Computed values

We ran vdW-DF-C09 on Au1 Sr2 in #58 (remark: without LO-TO splitting) and found that its highest-frequency Γ mode without LO–TO splitting is 148 cm-1.